shorted metal-ferroelectric-metal structure of Pca2_1 Hf$_{0.5}$Zr$_{0.5}$O$_2$(001) with Ta-terminated TaN(111) as top and bottom electrodes, 8 cation planes thick, ordered alloy, rock-salt TaN strained to fit the film, abrupt single-domain model, polarization counted from cubic fluorite, with 1/2 O added and 1/2 H added for each outermost cation at its top interface, polarized away from the top interface, at the interface that the polarization points away from by r2SCAN+rVV10 (remark: not checked against measurements; an electrode reconstructed) -> areal density of H(film)–Ta(electrode) contacts 5.0 per nm², closest H(film)···Ta(electrode) contact 1.83 Å, average H(film)–Ta(electrode) contact distance 1.93 Å, areal density of O(film)–Ta(electrode) contacts 32.8 per nm², closest O(film)···Ta(electrode) contact 2.06 Å, average O(film)–Ta(electrode) contact distance 2.19 Å